We ran transition-state theory on r²SCAN+rVV10 on the ligand transfer F* + Zn(CH3)2 → CH3* + ZnF(CH3), which hands CH3 to a top Al atom (originally bonded to 4 F and 2 O) on amorphous AlOF (1.39 nm² cell) (remark: this method missed its lab check on barriers; a higher saddle may lie on the way; a lower path may exist; one site of one small amorphous model; the barrier may be largely the molecule's release from another site; the products lie above the transition state; the starting site has a lower form) and found that its base-10 logarithm of the forward rate per unoccupied site in s⁻¹, from the gas at 1 Torr, 150 °C is -5.1, its base-10 logarithm of the forward rate per unoccupied site in s⁻¹, from the gas at 1 Torr, 250 °C is -4.0, its base-10 logarithm of the forward rate per unoccupied site in s⁻¹, from the gas at 1 Torr, 350 °C is -3.2, its log10 of the rate coefficient in s⁻¹ for crossing the activation barrier from the adsorbed state, 150 °C is -1.6, its log10 of the rate coefficient in s⁻¹ for crossing the activation barrier from the adsorbed state, 250 °C is 1.0 and its log10 of the rate coefficient in s⁻¹ for crossing the activation barrier from the adsorbed state, 350 °C is 2.8. When an O atom (bonded to 2 In and 2 Zn at 1.99 to 2.27 Å) in a-In–Ga–Zn–O with cation ratio In:Ga:Zn = 5:1:6 (defect-free, quenched sample 6) is calculated with r²SCAN with semicore states (remark: such values missed their lab check; a learned potential made the glass), the ¹⁷O quadrupole coupling C_Q (eQV_zz/h) is 4.46 MHz.